vdW-DF3-opt1 gives the tetragonal WTa<sub>5</sub> (110) surface (P4/mmm, tetragonal) (9.2 Å thick layer) (remark: doubtful) a near-Fermi-level density of states (DOS, window half-width ≈ 0.2 eV) of 1.027 states/eV per atom.